crystal; system; functional; remark; result
SiO2(101) surface (α-cristobalite) bearing 4.9 OH/nm² as single silanols; "reaction O-Hf(MeCp)2(OMe)* + H2O + H2O → O-Hf(MeCp)2(OH)* + MeOH + H2O (co-reactant's ligand exchange; following O-H* + Hf(MeCp)2Me(OMe) → O-Hf(MeCp)2(OMe)* + CH4; the grafted Hf is bonded to one O of the surface), slab model with a 1.63 nm² lateral cell"; ωB97M-V//r2SCAN+rVV10; "r2SCAN+rVV10 missed its lab check on barriers; a higher saddle may lie on the way"; "activation barrier relative to the adsorbed state 0.93 eV; apparent activation energy (TS relative to the separated reactants) -0.21 eV; reverse activation energy from the adsorbed products 0.24 eV; energetic span δE, max(E_j − E_i) with state j after state i, desorption included 1.50 eV"
silicon (100)-(2×1) with a single hydrogen on each dimer atom; etch step (*Si)2(*SiH)SiH + HF(g) + HF(g) → (*Si)2(*SiH)SiF + HF(g) + H2(g) (HF replacing H, with a second HF as the proton's relay), periodic surface cell, 1.18 nm² in area; ωB97M-V//r2SCAN+rVV10; r2SCAN+rVV10 missed its lab check on barriers; "activation barrier relative to the adsorbed state 1.45 eV; energy of the transition state relative to the isolated reactants 0.95 eV; reverse activation energy from the adsorbed products 2.32 eV"